Relaxed structures from a DFT study of interstitial H near the interface of Si3N4 on GaN(1-100)

They can include metastable forms and reference structures, such as a clean host or a free molecule. Learned potentials proposed many of the starting structures, and made any amorphous part.

A periodic cell (Ga80H19N150Si50, charge +1), relaxed in r2SCAN:
299
Lattice="12.7344 0 0 0 10.3688 0 -0.7444 -0.0573 24.4299" pbc="T T T"
Ga 7.791 2.576 0.446
Ga 4.699 2.394 0.47
Ga 10.947 2.405 0.517
N 4.566 4.448 0.535
N 1.431 9.574 0.583
Ga 1.477 2.359 0.745
N 10.839 4.441 0.691
N 7.692 4.594 0.693
N 10.841 9.669 0.679
N 4.766 9.659 0.846
Ga 4.586 7.73 0.92
Ga 10.828 7.721 0.911
Ga 1.343 7.699 1
Ga 7.727 7.701 0.964
N 7.782 9.636 0.98
N 1.357 4.245 1.232
N 9.345 1.938 1.537
Ga 12.518 10.281 1.532
N 3.142 1.848 1.639
N 12.512 1.842 1.583
N 6.269 1.971 1.585
Ga 3.054 5.103 1.639
Ga 9.361 0.001 1.739
Ga 6.125 5.102 1.702
Ga 9.279 5.109 1.732
Ga 12.386 5.116 1.699
Ga 3.081 10.283 1.658
Ga 6.239 0.036 1.804
N 2.95 7.048 1.772
N 6.117 7.038 1.835
N 12.45 7.076 1.788
N 9.302 7.049 1.868
H 1.349 3.937 2.206
Ga 9.344 2.531 3.449
N 12.536 9.67 3.419
Ga 3.059 2.518 3.484
Ga 6.197 2.546 3.468
Ga 12.501 2.501 3.463
N 3.022 4.484 3.51
N 6.144 4.484 3.52
N 9.316 4.471 3.537
N 12.469 4.472 3.538
N 2.991 9.653 3.484
N 9.365 9.689 3.546
Ga 2.965 7.699 3.61
Ga 6.144 7.728 3.625
Ga 9.321 7.729 3.644
Ga 12.49 7.72 3.615
N 6.179 9.687 3.587
N 1.405 1.906 4.366
N 4.619 1.897 4.433
N 7.774 1.908 4.416
N 10.93 1.892 4.406
Ga 1.381 5.112 4.437
Ga 1.385 10.318 4.384
Ga 10.967 10.313 4.43
Ga 4.571 5.127 4.48
Ga 7.732 5.13 4.47
Ga 10.902 5.116 4.487
N 1.361 7.066 4.478
N 4.55 7.08 4.509
N 7.728 7.08 4.524
N 10.915 7.072 4.518
Ga 4.572 10.318 4.458
Ga 7.775 10.33 4.478
Ga 1.393 2.534 6.246
N 1.382 9.678 6.224
Ga 4.588 2.546 6.285
Ga 7.76 2.545 6.279
Ga 10.937 2.53 6.274
N 1.387 4.485 6.269
N 4.572 4.495 6.304
N 7.734 4.492 6.294
N 10.912 4.479 6.309
Ga 1.369 7.72 6.31
Ga 4.556 7.732 6.337
Ga 7.732 7.728 6.345
Ga 10.916 7.717 6.342
N 4.555 9.684 6.278
N 7.762 9.68 6.284
N 10.96 9.672 6.262
N -0.191 1.895 7.188
N 2.981 1.911 7.187
N 6.172 1.918 7.219
N 9.351 1.899 7.201
Ga -0.211 5.113 7.206
Ga 2.975 5.133 7.219
Ga 6.156 5.14 7.242
Ga 9.317 5.122 7.239
N -0.218 7.068 7.215
N 2.957 7.086 7.219
N 6.142 7.093 7.248
N 9.318 7.074 7.24
Ga -0.187 10.311 7.192
Ga 2.957 10.326 7.182
Ga 6.161 10.335 7.173
Ga 9.362 10.316 7.178
Ga 2.987 2.567 9.039
N -0.206 4.468 9.035
Ga -0.239 7.708 9.042
Ga 2.957 7.739 9.047
N -0.177 9.663 9.022
N 2.963 9.694 9.008
N 6.158 9.707 8.978
N 9.351 9.662 8.983
Ga -0.186 2.518 9.054
Ga 9.35 2.535 9.058
Ga 6.172 2.576 9.077
N 2.989 4.514 9.058
N 6.155 4.518 9.072
N 9.296 4.482 9.07
Ga 9.291 7.71 9.077
Ga 6.141 7.754 9.08
Ga 4.571 0.019 9.868
N 10.896 7.032 9.933
N 1.355 7.077 9.939
Ga 7.763 10.337 9.874
Ga 10.941 10.274 9.911
N 1.423 1.893 9.991
N 7.768 1.929 10.002
N 10.954 1.859 9.969
N 4.559 1.977 10.008
Ga 1.382 5.118 9.964
Ga 10.915 5.08 9.951
Ga 4.583 5.161 10.019
N 4.539 7.112 9.976
N 7.702 7.092 10.036
Ga 1.4 10.309 9.993
Ga 7.716 5.142 10.052
N 7.762 9.674 11.639
N 4.615 9.77 11.637
Ga 1.296 7.728 11.742
N 10.951 9.575 11.689
Ga 10.977 2.447 11.825
Ga 1.46 2.515 11.835
N 10.902 4.389 11.751
N 1.407 4.459 11.783
Ga 10.832 7.635 11.755
Ga 4.49 7.813 11.775
Ga 7.803 2.589 11.864
Ga 4.568 2.665 11.873
N 7.662 4.54 11.91
N 4.611 4.611 11.883
Ga 7.653 7.752 11.894
N 1.432 9.684 11.852
Ga 6.227 0.044 12.534
N 6.176 1.964 12.647
N -0.302 6.953 12.622
Ga 9.363 10.14 12.62
Ga -0.235 4.956 12.701
N 2.856 7.098 12.693
N 9.386 1.729 12.789
N -0.095 1.844 12.751
Ga 9.336 4.956 12.787
Ga 2.943 5.165 12.757
N 9.272 6.939 12.764
Ga -0.227 10.239 12.754
Ga 3.14 10.331 12.761
N 6.002 7.364 12.931
N 3.035 1.924 12.978
Ga 6.123 5.295 13.044
H 6.166 2.135 13.655
N 3.841 9.168 14.139
H 11.954 9.894 14.139
Si 2.669 7.983 14.213
N 8.964 9.204 14.211
N -0.321 4.044 14.343
Si -0.299 7.42 14.286
Si 5.454 8.558 14.348
N 9.298 3.884 14.37
N 3.162 4.353 14.411
Si 9.279 7.547 14.439
N 6.366 9.976 14.362
Si 9.58 2.194 14.507
Si -0.111 2.384 14.455
Si 2.908 2.667 14.643
N 1.055 8.454 14.596
N 6.018 5 14.996
N 10.883 7.515 14.955
N 11.164 1.78 15.13
Si 7.869 10.05 15.177
N 1.395 2.162 15.392
N 0.288 6.29 15.409
H 11.169 0.854 15.544
Si 4.469 4.431 15.521
N 8.425 6.331 15.494
N 8.571 1.24 15.621
N 2.872 7.147 15.674
N 5.573 7.579 15.746
N 4.261 2.661 15.809
Si -0.365 4.831 15.837
Si 9.176 4.69 15.85
H 10.942 7.3 15.943
Si 6.763 6.317 16.029
Si 1.272 7.45 16.076
H 7.317 3.534 16.439
N 10.776 4.856 16.511
N 7.674 9.06 16.541
Si 4.189 7.125 16.673
H 6.697 8.82 16.684
N 2.23 0.127 16.865
N 8.238 3.576 16.878
N 4.251 5.383 16.985
Si 1.616 1.771 17.128
H 1.583 4.887 17.106
N 0.642 4.522 17.226
Si 8.633 1.899 17.284
Si 4.417 2.252 17.469
N 0.793 8.039 17.55
H 9.896 9.783 17.566
Si 1.032 9.741 17.816
N 6.605 6.27 17.899
Si 8.521 9.485 17.935
N 12.035 9.968 17.909
N 4.782 0.612 18.019
Si 10.862 5.354 18.116
N 3.838 8.118 18.054
Si 3.426 9.863 18.074
N 2.839 2.524 18.155
N 5.613 3.304 18.232
Si 5.363 5.105 18.243
N 7.731 0.682 18.305
N 0.228 2.017 18.26
N 10.087 2.131 18.264
N 10.903 7.051 18.292
Si 12.078 8.233 18.443
Si 11.489 1.066 18.676
Si 0.357 3.715 18.702
H 2.299 6.249 18.904
Si 6.202 0.284 19.021
N 9.327 5.147 18.962
N 8.449 8.099 18.953
N 11.568 4.227 19.241
N 2.079 9.896 19.208
Si 6.85 7.524 19.268
Si 9.945 3.531 19.393
Si 9.523 6.859 19.358
Si 3.427 7.04 19.394
N 6.03 9.016 19.412
N 4.739 5.865 19.7
Si 5.788 2.787 19.895
Si 2.75 2.905 19.87
N 1.545 4.181 19.911
H 7.494 4.377 19.889
N -0.142 8.402 20.05
H 5.294 8.941 20.112
N 11.052 0.488 20.347
N 6.009 1.191 20.503
N 4.309 3.283 20.5
Si 1.492 8.972 20.485
N 6.945 3.859 20.58
N 2.893 7.927 20.784
N 9.441 2.842 20.927
H 12.073 3.291 20.878
N 9.934 6.898 20.984
N 6.868 7.222 20.997
N 2.113 1.924 21.106
Si 4.757 4.819 21.104
Si 11.878 9.53 21.143
H 10.579 6.134 21.2
H 7.107 6.279 21.272
Si 1.734 5.032 21.408
Si 10.608 1.715 21.55
H 2.806 1.333 21.553
N 12.075 2.571 21.596
N 0.698 9.808 21.787
Si 8.008 3.241 21.86
N 3.31 5.211 21.872
N 1.095 6.551 22.124
Si 0.922 2.433 22.22
Si 5.89 1.018 22.282
H 11.489 3.934 22.354
Si 2.626 7.521 22.446
Si 9.775 7.843 22.355
Si 6.929 8.268 22.428
N 10.981 9.063 22.508
N 8.507 9.038 22.634
N 1.096 4.095 22.724
N 5.533 4.858 22.691
N 11.312 4.905 22.676
N 5.742 9.593 22.66
N 8.395 4.624 22.836
N 7.118 2.108 22.899
Si 0.13 5.478 23.049
N 2.698 9.217 23.092
N 10.14 1.315 23.19
N 4.431 1.264 23.302
Si 4.022 5.278 23.431
Si 9.831 10.016 23.373
Si 1.227 10.102 23.351
Si 9.883 5.173 23.538
Si 6.948 5.337 23.519
Si 4.201 9.931 23.526
N 1.03 1.416 23.57
N 6.875 7.036 23.645
N 9.907 6.834 23.708
N 3.64 6.903 23.679
H 0.168 6.234 24.353
H 6.978 9.839 24.425

A periodic cell (Ga80H19N150Si50, charge -1), relaxed in r2SCAN:
299
Lattice="12.7344 0 0 0 10.3688 0 -0.7444 -0.0573 24.4299" pbc="T T T"
H 7.755 9.904 0.001
Ga 7.816 2.582 0.449
Ga 4.726 2.427 0.485
Ga 10.984 2.412 0.508
Ga 1.561 7.698 0.495
N 10.881 4.437 0.644
N 4.597 4.47 0.562
Ga 1.513 2.378 0.738
N 7.712 4.598 0.694
N 1.492 9.714 0.67
N 10.879 9.667 0.682
Ga 4.618 7.718 0.911
Ga 10.936 7.699 0.879
N 4.801 9.661 0.857
Ga 7.781 7.704 0.96
N 7.819 9.642 0.986
N 1.425 4.237 1.274
N 9.375 1.942 1.534
Ga 12.587 10.287 1.535
N 3.188 1.873 1.644
N 12.529 1.864 1.586
N 6.304 1.978 1.598
Ga 12.48 5.172 1.617
Ga 9.407 0 1.733
Ga 6.147 5.12 1.702
Ga 9.332 5.12 1.702
Ga 3.081 5.165 1.654
N 12.582 7.113 1.689
Ga 3.099 10.298 1.663
Ga 6.266 0.037 1.8
N 3.022 7.079 1.798
N 6.176 7.052 1.835
N 9.367 7.057 1.846
H 1.416 3.926 2.244
Ga 9.378 2.544 3.435
Ga 12.528 2.534 3.438
N 12.566 9.688 3.431
Ga 3.094 2.541 3.474
Ga 6.228 2.56 3.467
N 3.057 4.501 3.537
N 6.175 4.499 3.53
N 9.352 4.485 3.521
N 12.505 4.503 3.512
Ga 12.576 7.724 3.502
N 3.031 9.682 3.509
Ga 2.993 7.72 3.573
Ga 6.176 7.74 3.616
Ga 9.375 7.737 3.618
N 6.213 9.702 3.598
N 9.398 9.701 3.55
N 1.431 1.927 4.366
N 4.652 1.913 4.443
N 7.809 1.923 4.421
N 10.961 1.907 4.405
Ga 1.408 5.136 4.421
Ga 1.415 10.334 4.372
Ga 11.009 10.323 4.418
Ga 7.769 5.147 4.452
Ga 10.949 5.143 4.451
Ga 4.601 5.154 4.481
N 1.398 7.086 4.478
N 4.59 7.103 4.525
N 7.774 7.097 4.517
N 10.98 7.096 4.485
Ga 4.6 10.333 4.457
Ga 7.81 10.342 4.47
Ga 1.418 2.552 6.23
N 1.407 9.697 6.232
Ga 10.963 2.548 6.257
Ga 4.614 2.564 6.279
Ga 7.787 2.561 6.271
N 1.41 4.503 6.273
N 4.599 4.512 6.317
N 7.762 4.509 6.292
N 10.939 4.499 6.296
Ga 1.395 7.737 6.289
Ga 4.584 7.749 6.333
Ga 7.764 7.741 6.331
Ga 10.957 7.73 6.306
N 4.583 9.703 6.292
N 7.788 9.696 6.29
N 10.984 9.688 6.265
N -0.167 1.912 7.189
N 3.004 1.929 7.191
N 6.199 1.935 7.225
N 9.379 1.915 7.203
Ga -0.188 5.129 7.194
Ga 9.347 5.139 7.223
Ga 2.997 5.15 7.213
Ga 6.183 5.157 7.238
N -0.191 7.084 7.216
N 2.982 7.104 7.226
N 9.355 7.091 7.233
Ga -0.163 10.326 7.185
Ga 2.98 10.342 7.178
Ga 6.187 10.35 7.172
Ga 9.389 10.33 7.172
N 6.175 7.11 7.256
Ga -0.169 2.531 9.046
Ga 3.004 2.58 9.035
N -0.191 4.482 9.036
Ga -0.221 7.72 9.036
Ga 2.974 7.752 9.046
N -0.162 9.677 9.027
N 2.979 9.708 9.015
N 6.176 9.722 8.986
N 9.367 9.676 8.987
Ga 9.368 2.549 9.051
Ga 6.189 2.589 9.074
N 3.005 4.529 9.064
N 6.172 4.532 9.078
N 9.313 4.497 9.067
Ga 9.313 7.721 9.066
Ga 6.161 7.767 9.081
Ga 4.586 0.03 9.871
Ga 7.78 -0.021 9.877
Ga 10.93 5.091 9.947
N 10.912 7.044 9.938
N 1.371 7.09 9.948
Ga 10.957 10.284 9.91
N 1.439 1.905 9.993
N 7.786 1.942 10.006
N 10.97 1.871 9.97
N 4.576 1.99 10.014
Ga 1.396 5.13 9.963
Ga 4.598 5.173 10.023
N 4.556 7.125 9.988
N 7.722 7.105 10.043
Ga 1.415 10.319 9.993
Ga 7.732 5.154 10.052
N 7.768 9.682 11.645
N 4.621 9.777 11.644
N 10.957 9.582 11.693
Ga 1.468 2.523 11.835
Ga 10.986 2.455 11.824
N 10.907 4.397 11.752
N 1.414 4.468 11.786
Ga 10.837 7.64 11.759
Ga 1.304 7.733 11.752
Ga 4.496 7.819 11.789
Ga 7.811 2.597 11.864
Ga 4.576 2.673 11.877
N 7.665 4.549 11.915
N 4.617 4.62 11.894
Ga 7.659 7.759 11.901
N 1.439 9.691 11.857
Ga 6.23 0.045 12.542
N -0.299 6.957 12.63
Ga 9.37 10.145 12.625
N -0.089 1.85 12.749
N 6.185 1.968 12.652
Ga -0.229 4.959 12.706
N 2.86 7.105 12.714
N 9.393 1.736 12.789
Ga 9.341 4.96 12.79
Ga 2.946 5.17 12.77
N 9.275 6.942 12.775
Ga -0.221 10.245 12.756
Ga 3.143 10.337 12.766
N 6.006 7.37 12.949
N 3.041 1.931 12.98
Ga 6.123 5.303 13.063
H 6.177 2.143 13.659
N 3.835 9.178 14.149
H 11.961 9.909 14.143
Si 2.664 7.992 14.24
N 8.964 9.205 14.213
N -0.319 4.041 14.344
Si -0.301 7.415 14.297
N 9.289 3.888 14.371
N 3.15 4.354 14.424
Si 5.442 8.562 14.377
N 6.362 9.977 14.369
Si 9.58 2.198 14.508
Si -0.106 2.381 14.458
Si 9.271 7.546 14.454
N 1.046 8.454 14.609
Si 2.905 2.665 14.653
N 5.997 5.011 15.015
N 10.878 7.511 14.964
N 11.164 1.782 15.126
Si 7.868 10.053 15.178
N 1.395 2.136 15.39
N 0.289 6.283 15.414
Si 4.451 4.435 15.546
N 8.402 6.333 15.509
H 11.168 0.87 15.569
N 8.569 1.242 15.615
N 2.866 7.174 15.709
N 4.254 2.66 15.815
Si -0.372 4.824 15.843
N 5.546 7.588 15.783
Si 9.162 4.69 15.857
H 10.939 7.311 15.956
Si 6.736 6.32 16.064
Si 1.259 7.451 16.1
H 7.293 3.541 16.466
N 10.764 4.856 16.504
N 7.669 9.058 16.534
Si 4.164 7.129 16.741
H 6.689 8.836 16.685
N 2.211 0.091 16.899
N 8.226 3.57 16.877
N 4.219 5.38 17.006
Si 1.599 1.735 17.138
H 1.574 4.86 17.109
N 0.633 4.494 17.219
Si 8.622 1.893 17.287
Si 4.398 2.241 17.48
N 0.775 8.015 17.574
H 9.88 9.776 17.563
N 6.554 6.266 17.934
Si 8.506 9.48 17.937
Si 1.018 9.715 17.864
N 12.018 9.942 17.907
N 4.763 0.602 18.033
N 2.819 2.497 18.149
Si 10.847 5.345 18.117
N 3.803 8.097 18.136
Si 3.405 9.844 18.127
N 0.204 1.986 18.249
N 5.593 3.303 18.227
N 7.713 0.678 18.29
N 10.076 2.116 18.254
Si 5.304 5.102 18.293
N 10.879 7.043 18.283
Si 12.059 8.216 18.468
Si 11.464 1.03 18.685
Si 0.348 3.685 18.701
H 2.251 6.243 18.944
N 8.422 8.088 18.936
Si 6.191 0.289 19.033
N 9.312 5.135 18.954
N 11.553 4.21 19.216
Si 6.828 7.529 19.287
N 2.057 9.873 19.255
Si 9.932 3.517 19.391
Si 9.498 6.851 19.354
N 6.018 9.024 19.415
Si 3.342 7.032 19.523
N 4.664 5.834 19.756
Si 5.788 2.781 19.893
Si 2.728 2.859 19.879
N 1.53 4.125 19.899
H 7.487 4.382 19.888
N -0.164 8.395 20.063
H 5.303 8.951 20.135
N 10.975 0.41 20.322
N 6.023 1.19 20.508
N 4.296 3.235 20.481
N 6.946 3.84 20.564
Si 1.469 8.951 20.552
H 12.057 3.229 20.807
N 9.414 2.81 20.905
N 2.767 7.866 20.926
N 9.888 6.907 20.969
N 6.832 7.231 21.002
N 2.099 1.876 21.105
Si 4.662 4.765 21.145
H 10.471 6.095 21.22
Si 11.845 9.499 21.161
H 6.934 6.268 21.285
Si 1.657 4.963 21.431
Si 10.569 1.662 21.518
N 12.056 2.46 21.465
H 2.782 1.288 21.569
Si 7.991 3.232 21.85
N 0.648 9.791 21.838
N 3.223 5.024 21.951
N 0.932 6.423 22.035
H 11.244 3.888 22.089
Si 0.864 2.385 22.181
Si 5.897 1.022 22.301
N 11.118 4.839 22.428
Si 9.736 7.829 22.354
Si 6.902 8.273 22.443
N 10.946 9.035 22.512
N 0.954 4.013 22.695
N 5.5 4.867 22.686
Si 2.28 7.552 22.713
N 8.483 9.031 22.652
N 5.741 9.609 22.669
N 8.343 4.614 22.82
N 7.134 2.102 22.9
Si -0.072 5.361 22.945
N 2.7 9.337 23.096
N 10.134 1.299 23.174
N 4.466 1.295 23.328
Si 3.984 5.299 23.443
Si 9.83 10.002 23.388
Si 1.212 10.141 23.408
Si 9.845 5.14 23.487
Si 6.917 5.332 23.513
Si 4.201 9.961 23.54
N 0.983 1.443 23.561
N 6.858 7.031 23.647
N 9.896 6.799 23.683
N 3.616 6.917 23.651
H -0.263 5.876 24.286

A periodic cell (Ga80H19N150Si50, charge +1), relaxed in HSE06:
299
Lattice="12.7344 0 0 0 10.3688 0 -0.7444 -0.0573 24.4299" pbc="T T T"
H 7.719 9.888 -0.002
Ga 4.7 2.391 0.476
Ga 10.943 2.402 0.521
Ga 7.79 2.578 0.45
N 4.567 4.449 0.538
N 1.435 9.58 0.59
N 10.841 4.441 0.691
N 7.692 4.596 0.695
N 10.842 9.67 0.683
Ga 1.478 2.358 0.751
N 4.764 9.659 0.848
Ga 4.586 7.73 0.922
Ga 10.829 7.721 0.911
Ga 1.348 7.71 1.015
Ga 7.728 7.698 0.967
N 7.781 9.633 0.982
N 1.359 4.243 1.241
N 9.343 1.938 1.541
Ga 12.518 10.283 1.536
N 3.142 1.848 1.644
N 12.511 1.843 1.587
N 6.269 1.97 1.589
Ga 3.053 5.103 1.641
Ga 9.359 -0.001 1.74
Ga 6.125 5.103 1.703
Ga 9.281 5.11 1.732
Ga 12.39 5.116 1.698
Ga 3.082 10.284 1.662
Ga 6.239 0.033 1.804
N 2.95 7.049 1.776
N 6.116 7.039 1.838
N 12.455 7.078 1.786
N 9.305 7.049 1.871
H 1.35 3.942 2.216
N 12.536 9.669 3.423
Ga 3.057 2.517 3.488
Ga 6.197 2.545 3.473
Ga 9.344 2.53 3.453
Ga 12.502 2.5 3.466
N 3.021 4.484 3.512
N 6.144 4.484 3.521
N 9.317 4.471 3.537
N 12.47 4.473 3.538
N 2.991 9.653 3.487
N 9.365 9.69 3.549
Ga 2.967 7.697 3.616
Ga 6.145 7.726 3.628
Ga 9.322 7.728 3.647
Ga 12.49 7.717 3.617
N 6.179 9.688 3.589
N 1.404 1.905 4.371
N 4.618 1.896 4.437
N 7.773 1.907 4.42
N 10.931 1.891 4.41
Ga 1.381 5.111 4.441
Ga 1.385 10.316 4.389
Ga 10.967 10.312 4.434
Ga 4.572 5.124 4.484
Ga 7.732 5.128 4.473
Ga 10.903 5.114 4.489
N 1.361 7.066 4.481
N 4.551 7.079 4.514
N 7.729 7.08 4.527
N 10.916 7.071 4.52
Ga 4.572 10.317 4.462
Ga 7.775 10.329 4.481
N 1.382 9.677 6.23
Ga 1.393 2.531 6.252
Ga 4.588 2.544 6.29
Ga 7.759 2.542 6.284
Ga 10.938 2.527 6.279
N 1.386 4.484 6.274
N 4.572 4.494 6.308
N 7.734 4.491 6.298
N 10.913 4.478 6.312
Ga 1.369 7.717 6.315
Ga 4.556 7.729 6.342
Ga 7.732 7.725 6.349
Ga 10.917 7.714 6.346
N 4.555 9.683 6.282
N 7.762 9.679 6.288
N 10.96 9.671 6.266
N -0.191 1.894 7.194
N 2.98 1.91 7.193
N 6.171 1.916 7.224
N 9.351 1.898 7.206
Ga -0.211 5.11 7.212
Ga 2.975 5.13 7.224
Ga 6.156 5.137 7.247
Ga 9.318 5.119 7.244
N -0.218 7.067 7.22
N 2.957 7.085 7.225
N 9.319 7.072 7.246
Ga -0.188 10.309 7.197
Ga 2.957 10.324 7.187
Ga 6.161 10.332 7.179
Ga 9.362 10.314 7.183
N 6.142 7.091 7.254
Ga 2.986 2.563 9.046
N -0.207 4.466 9.041
Ga -0.239 7.705 9.05
N -0.177 9.661 9.028
N 2.963 9.691 9.014
N 6.158 9.705 8.984
N 9.351 9.66 8.988
Ga -0.187 2.514 9.061
Ga 9.351 2.532 9.064
Ga 6.171 2.572 9.083
N 2.988 4.512 9.064
N 6.154 4.515 9.078
N 9.297 4.481 9.075
Ga 2.956 7.735 9.054
Ga 9.292 7.706 9.083
Ga 6.141 7.75 9.088
Ga 4.57 0.015 9.875
N 10.896 7.03 9.943
N 1.355 7.075 9.949
Ga 7.763 10.333 9.88
Ga 10.94 10.271 9.916
N 1.422 1.891 9.999
N 7.768 1.927 10.007
N 10.954 1.858 9.976
N 4.558 1.974 10.015
Ga 1.381 5.115 9.971
Ga 10.914 5.077 9.959
Ga 4.582 5.158 10.025
N 4.539 7.11 9.985
N 7.702 7.089 10.043
Ga 1.401 10.305 9.999
Ga 7.715 5.138 10.059
N 7.763 9.67 11.643
N 4.615 9.766 11.645
N 10.95 9.573 11.695
Ga 10.976 2.446 11.835
Ga 1.46 2.511 11.845
N 10.901 4.387 11.759
N 1.406 4.455 11.791
Ga 10.833 7.632 11.766
Ga 1.296 7.724 11.754
Ga 4.487 7.811 11.786
Ga 7.801 2.583 11.87
Ga 4.567 2.659 11.882
N 7.66 4.535 11.918
N 4.611 4.605 11.889
Ga 7.655 7.75 11.902
N 1.433 9.681 11.858
Ga 6.227 0.035 12.54
N -0.3 6.951 12.633
Ga 9.362 10.136 12.625
N 6.175 1.955 12.651
Ga -0.235 4.953 12.71
N 2.855 7.091 12.7
N 9.384 1.727 12.795
N -0.096 1.843 12.761
Ga 9.334 4.95 12.795
Ga 2.944 5.158 12.763
N 9.27 6.933 12.77
Ga -0.227 10.236 12.757
Ga 3.139 10.325 12.769
N 6.002 7.36 12.937
N 3.034 1.92 12.989
Ga 6.12 5.29 13.05
H 6.167 2.124 13.656
N 3.844 9.155 14.136
H 11.958 9.871 14.145
Si 2.671 7.973 14.221
N 8.962 9.193 14.21
Si -0.3 7.417 14.296
Si 5.457 8.546 14.348
N 9.298 3.877 14.377
N -0.32 4.045 14.354
N 3.168 4.348 14.417
Si 9.275 7.537 14.445
N 6.369 9.964 14.366
Si 9.581 2.188 14.512
Si -0.112 2.385 14.463
N 1.058 8.446 14.604
Si 2.905 2.667 14.654
N 6.012 4.997 15.003
N 10.879 7.503 14.96
N 11.164 1.775 15.128
Si 7.873 10.039 15.18
N 1.393 2.163 15.402
N 0.282 6.293 15.428
H 11.172 0.849 15.537
Si 4.466 4.43 15.533
N 8.417 6.319 15.495
N 8.577 1.228 15.625
N 2.871 7.146 15.685
N 4.25 2.665 15.825
Si -0.373 4.831 15.847
N 5.574 7.576 15.752
Si 9.171 4.682 15.857
H 10.939 7.271 15.943
Si 6.755 6.307 16.034
Si 1.272 7.455 16.087
H 7.312 3.531 16.464
N 10.769 4.856 16.518
N 7.683 9.049 16.542
Si 4.191 7.126 16.683
H 6.71 8.792 16.672
N 2.219 0.129 16.885
N 8.24 3.562 16.884
N 4.251 5.386 16.993
Si 1.609 1.773 17.138
H 1.564 4.887 17.123
N 0.627 4.514 17.236
Si 8.634 1.885 17.285
Si 4.403 2.258 17.485
N 0.789 8.043 17.56
H 9.892 9.79 17.593
Si 1.024 9.744 17.84
N 6.599 6.269 17.901
Si 8.512 9.481 17.942
N 12.028 9.964 17.927
N 4.768 0.62 18.036
Si 10.86 5.346 18.125
N 3.834 8.122 18.061
Si 3.417 9.867 18.087
N 2.826 2.529 18.166
N 5.605 3.307 18.242
N 7.72 0.678 18.301
N 0.225 2.007 18.272
N 10.08 2.12 18.274
Si 5.36 5.106 18.252
N 10.905 7.042 18.311
Si 12.074 8.231 18.455
Si 11.483 1.062 18.69
Si 0.349 3.704 18.711
H 2.31 6.235 18.91
Si 6.194 0.288 19.024
N 9.327 5.14 18.968
N 8.442 8.09 18.954
N 11.558 4.213 19.246
N 2.076 9.895 19.222
Si 6.841 7.524 19.271
Si 9.938 3.522 19.397
Si 9.517 6.853 19.364
Si 3.43 7.041 19.398
N 6.024 9.019 19.408
N 4.75 5.875 19.709
Si 5.778 2.787 19.903
Si 2.739 2.91 19.879
N 1.535 4.184 19.918
H 7.485 4.372 19.897
N -0.143 8.408 20.059
H 5.304 8.944 20.121
N 11.054 0.494 20.359
N 6.005 1.194 20.509
N 4.3 3.291 20.504
Si 1.489 8.968 20.497
N 6.933 3.861 20.589
N 2.887 7.923 20.788
N 9.43 2.837 20.931
H 12.063 3.289 20.882
N 9.918 6.894 20.992
N 6.862 7.236 21.002
N 2.11 1.933 21.119
Si 4.758 4.824 21.107
H 10.556 6.128 21.215
Si 11.876 9.535 21.151
H 7.071 6.289 21.281
Si 1.733 5.032 21.415
H 2.81 1.362 21.578
Si 10.601 1.716 21.558
N 12.065 2.577 21.608
N 0.696 9.802 21.799
Si 7.997 3.239 21.865
N 3.309 5.221 21.875
N 1.096 6.549 22.13
Si 0.913 2.437 22.225
Si 5.886 1.019 22.29
H 11.486 3.95 22.345
Si 2.625 7.513 22.447
Si 9.764 7.842 22.359
Si 6.928 8.272 22.435
N 10.97 9.063 22.505
N 8.504 9.038 22.648
N 1.091 4.099 22.728
N 5.53 4.864 22.693
N 11.309 4.915 22.674
N 5.744 9.598 22.67
N 8.392 4.619 22.843
N 7.111 2.11 22.907
Si 0.126 5.48 23.053
N 2.698 9.212 23.095
N 10.131 1.313 23.196
N 4.428 1.261 23.307
Si 4.022 5.282 23.435
Si 9.828 10.014 23.378
Si 1.232 10.105 23.357
Si 9.881 5.173 23.54
Si 6.948 5.336 23.521
Si 4.2 9.929 23.53
N 1.03 1.418 23.574
N 6.873 7.035 23.647
N 9.9 6.833 23.711
N 3.635 6.902 23.684
H 0.156 6.213 24.365
